DFT results

Formula  Space group  Case  Theory  Remark  Result
NbP3O10  P21/c  -  DFT-r2SCAN  without LO-TO splitting  highest phonon wavenumber at q = 0 (without LO–TO splitting) 1356 cm⁻¹
As2CaPd2  No. 139  -  DFT-r2SCAN  -  enthalpy of formation -0.80 eV per atom
Ge2P2Se6  Pc  gap: HSE06, wavelength: 589, thickness: 500  r2SCAN+rVV10  -  computed Kane energy EP of the lowest direct interband transition 0.12 eV
I2O5  P21/c  -  DFT-HSE06  -  computed band gap 4.04 eV
Hg2Li  No. 191  -  DFT-PBEsol  -  ω_log 2.0 meV; clean-limit London penetration depth 45 nm; clean-limit coherence length 164 nm; relative width of the superconducting gap distribution on the Fermi surface 45 %; electron–phonon coupling constant times mean square phonon energy 82 meV²
K2S  No. 62  -  an independent-particle absorption spectrum (r2SCAN+rVV10, shifted to HSE06's gap)  -  birefringence at 589 nm 0.020; n at 589 nm 1.90; computed optical absorption edge minus bandgap 0.10 eV
BCrO3  No. 167  -  r2SCAN+U+rVV10  -  enthalpy of formation -2.55 eV per atom
La4N2O2Se  No. 160  -  DFT-r2SCAN  -  max. k_t² 12.8 %; e33,max 2.35 C/m²; highest e31,f of a substrate-clamped film 4.26 C/m²; maximum energy harvesting figure of merit e31,f²/ε 39.7 GPa; hydrostatic piezoelectric strain constant 3.2 pC/N; minimum principal piezoelectric strain coefficient for a field along the polar axis -2.2 pC/N